DFT results

Within ωB97X-D3(BJ), the entrance-channel complex of the gas-phase Ni(CH₃)Cl + Al(CH₃)₃ → Ni(CH₃)₂ + Al(CH₃)₂Cl exchange reaction (triplet state) is found to have a C-Al Mayer bond order (additional bond between the two reactants) of 0.68, a total Hirshfeld charge on the first reactant's atoms of -0.11 e and a net spin population on the first reactant's atoms of 1.79.